Within DFT (PBEsol), Ag2GeS2Te2Zn (Fmm2) is found to have a VRH shear modulus G of 12.47 GPa, an E_VRH of 34.86 GPa, a Poisson's ratio (Voigt–Reuss–Hill average) of 0.398, a longitudinal wave velocity of the polycrystalline aggregate of 3.628 km s⁻¹, a polycrystalline shear wave velocity of 1.494 km s⁻¹ and a θD from the mean sound velocity of 172.2 K.
Within PET-OMat-S (machine-learned potential), Pd2AgZn (P4/mmm) is found to have a VRH shear modulus G of 38.69 GPa, an E_VRH of 105.2 GPa, a C11 of 164.9 GPa, a C12 of 94.66 GPa, a C13 of 118.8 GPa and a C33 of 136.0 GPa.
Within MACE-MPA-0 (machine-learned potential), TaNiAl (P-6m2) is found to have a VRH shear modulus G of 70.77 GPa, an E_VRH of 188.3 GPa, a C11 of 293.3 GPa, a C12 of 154.5 GPa, a C13 of 138.3 GPa and a C33 of 231.9 GPa.
Nb2V2CN3 (P3m1) was studied in PET-MAD-S 1.6 (machine-learned potential), where its VRH shear modulus G equals 206.5 GPa, its E_VRH equals 499.6 GPa, its C11 equals 521.2 GPa, its C12 equals 125.0 GPa, its C13 equals 153.0 GPa and its C33 equals 711.9 GPa.
Within MACE-MPA-0 (machine-learned potential), WPd4 (I4/m) is found to have a VRH shear modulus G of 84.97 GPa, an E_VRH of 225.0 GPa, a C11 of 296.3 GPa, a C12 of 148.9 GPa, a C13 of 187.1 GPa and a C33 of 278.3 GPa.
Within SG4, AlBiInP (P-4m2) is found to have a VRH shear modulus G of 20.54 GPa, an E_VRH of 54.67 GPa, a C11 of 82.78 GPa, a C12 of 36.42 GPa, a C13 of 43.09 GPa and a C33 of 74.57 GPa.
Within PET-OMAD-S (machine-learned potential), CRuTa (P-62m) is found to have a VRH shear modulus G of 121.9 GPa, an E_VRH of 325.2 GPa, a C11 of 491.9 GPa, a C12 of 202.6 GPa, a C13 of 282.4 GPa and a C33 of 427.6 GPa.
Within DFT (PBEsol), CdCu2S2SnTe2 (C2) is found to have a VRH shear modulus G of 21.87 GPa, an E_VRH of 58.63 GPa, a maximum zone-centre phonon frequency ω_max of the modelled cell of 304.1 cm^-1, a Poisson's ratio (Voigt–Reuss–Hill average) of 0.341, a longitudinal wave velocity of the polycrystalline aggregate of 3.988 km s⁻¹ and a polycrystalline shear wave velocity of 1.960 km s⁻¹.
Within PET-OMAD-S (machine-learned potential), HfTiO4 (I41/amd) is found to have a VRH shear modulus G of 48.94 GPa, an E_VRH of 135.8 GPa, a C11 of 334.8 GPa, a C12 of 119.3 GPa, a C13 of 134.4 GPa and a C33 of 366.3 GPa.
Within DFT (PBEsol), Fr2AsOCl5 (I4mm) is found to have a VRH shear modulus G of 5.60 GPa, an E_VRH of 14.42 GPa, a C11 of 17.94 GPa, a C12 of 5.57 GPa, a C13 of 9.13 GPa and a C33 of 19.77 GPa.
H2HfTe (R3m) was studied in DFT (PBEsol), where its VRH shear modulus G equals 64.07 GPa, its E_VRH equals 158.1 GPa, its C11 equals 211.5 GPa, its C12 equals 51.94 GPa and its C13 equals 36.48 GPa.
Zr4AsP (Imma) was studied in MACE-MPA-0 (machine-learned potential), where its VRH shear modulus G equals 67.36 GPa, its E_VRH equals 176.9 GPa, its maximum zone-centre phonon frequency ω_max of the modelled cell equals 305.0 cm^-1, its mixing enthalpy with respect to P4/nmm Zr2As and P4/nmm Zr2P equals 14.02 meV atom⁻¹, its Poisson's ratio (Voigt–Reuss–Hill average) equals 0.313 and its longitudinal wave velocity of the polycrystalline aggregate equals 5.948 km s⁻¹.